Calculated properties

| Crystal | System | Method | Remark | Result |
|---|---|---|---|---|
| gaseous PtI | name: platinum monoiodide | r2SCAN-D4//ωB97X-D3(BJ) | not checked against measurements; includes a large, rough spin-orbit shift | VIE 8.47 eV; adiabatic EA 2.34 eV |
| gaseous SeOF4 | name: tetrafluorooxoselenium | r2SCAN-D4//ωB97X-D3(BJ) | not checked against measurements | VIE 12.86 eV; adiabatic ionisation energy 11.99 eV; E(neutral) − E(anion) with both at the neutral equilibrium geometry 1.60 eV; negative-ion vertical detachment energy 5.12 eV |
| gaseous InH2(NMe2) | name: (dimethylamido)dihydridoindium | B2GP-PLYP-D3(BJ)//ωB97X-D3(BJ) | not checked against measurements | VIE 7.87 eV; adiabatic ionisation energy 7.39 eV; adiabatic EA 0.37 eV; negative-ion vertical detachment energy 1.09 eV |
| gaseous CMe2 | name: dimethylcarbon | CCSD(T)//ωB97X-D3(BJ) | not checked against measurements; a ground state's spin is unsure | VIE 8.38 eV; adiabatic ionisation energy 7.66 eV |
| gaseous InMeBr | name: bromo(methyl)indium | CCSD(T)//ωB97X-D3(BJ) | not checked against measurements | VIE 7.79 eV; adiabatic ionisation energy 6.85 eV; E(neutral) − E(anion) with both at the neutral equilibrium geometry 1.76 eV; adiabatic EA 2.23 eV; negative-ion vertical detachment energy 2.48 eV |
| gaseous ZnMe(nPr) | name: methyl(propyl)zinc | r2SCAN-D4//ωB97X-D3(BJ) | this method's mean absolute error is over its lab check's limit | VIE 8.60 eV |
| gaseous ZnMe(vinyl) | name: methyl(vinyl)zinc | PBE0-D3(BJ)//ωB97X-D3(BJ) | not checked against measurements | VIE 9.27 eV; adiabatic ionisation energy 8.78 eV |
| gaseous MePO3H2 | name: methylphosphonic acid | PBE0-D3(BJ)//ωB97X-D3(BJ) | - | VIE 10.83 eV |
| gaseous EtCpH | name: 1-ethylcyclopentadiene | ωB97M-V//ωB97X-D3(BJ) | - | VIE 8.01 eV; adiabatic ionisation energy 7.78 eV |
| gaseous SnMe3(SMe) | name: (methanethiolato)trimethyltin | PBE0-D3(BJ)//ωB97X-D3(BJ) | not checked against measurements | VIE 8.20 eV; adiabatic ionisation energy 7.92 eV |
| gaseous GaMe(SH) | name: methyl(sulfanyl)gallium | CCSD(T)//ωB97X-D3(BJ) | not checked against measurements | VIE 7.62 eV; adiabatic ionisation energy 6.63 eV; E(neutral) − E(anion) with both at the neutral equilibrium geometry 1.24 eV; adiabatic EA 1.72 eV; negative-ion vertical detachment energy 2.08 eV |
| gaseous SiCl2(SMe2) | name: dichloro(dimethyl sulfide)silicon | r2SCAN-D4//ωB97X-D3(BJ) | not checked against measurements | VIE 8.04 eV; adiabatic ionisation energy 7.34 eV; AEA (anion consists of loosely bound fragments) 0.83 eV; negative-ion vertical detachment energy (ion made up of loosely held fragments) 1.85 eV |
| gaseous ZnMe(SiH3) | name: methyl(silyl)zinc | B2GP-PLYP-D3(BJ)//ωB97X-D3(BJ) | not checked against measurements | VIE 9.04 eV; adiabatic ionisation energy 8.51 eV |
| gaseous ZrCp(NMe2)2 | name: (cyclopentadienyl)bis(dimethylamido)zirconium | r2SCAN-D4//ωB97X-D3(BJ) | not checked against measurements | VIE 5.38 eV; adiabatic ionisation energy 5.23 eV |
| gaseous YBr2(NH2) | name: amidodibromoyttrium | ωB97M-V//ωB97X-D3(BJ) | not checked against measurements | VIE 9.89 eV; adiabatic ionisation energy 9.10 eV; E(neutral) − E(anion) with both at the neutral equilibrium geometry 0.86 eV; adiabatic EA 1.01 eV; negative-ion vertical detachment energy 1.17 eV |
| gaseous Pd(hfac)2 | name: bis(hexafluoroacetylacetonato)palladium | r2SCAN-D4//ωB97X-D3(BJ) | not checked against measurements | VIE 8.99 eV; adiabatic ionisation energy 9.04 eV; adiabatic EA 2.48 eV; negative-ion vertical detachment energy 3.55 eV |